Calculated properties

formula; space group; system; theory; directionally averaged κL at 600 K from the r2SCAN+U phonon BTE with one element's mass altered [W/m·K]; κL along the highest-κL direction with one element's mass modified (BTE, r²SCAN+U, 600 K) [W/m·K]; lattice thermal conductivity along the least conductive direction at 600 K (BTE, r2SCAN+U, atomic mass of one element modified) [W/m·K]; ratio of κph in the most conductive direction to that in the least conductive at 600 K with one element assigned a different mass (BTE, r2SCAN with Hubbard U); average isotopically pure lattice thermal conductivity at 600 K (BTE, r2SCAN+U, atomic mass of one element modified) [W/m·K]; mean relative phonon linewidth at 600 K (BTE, r2SCAN+U, one element's mass changed) [%]
rhombohedral LaAl3B4O12; R32, no. 155; temperature: 600, mass of: Al, mass: 55.9; Boltzmann equation in r2SCAN+U, with Al's mass set to 55.9; 4.22; 4.35; 3.97; 1.09; 4.26; 2.60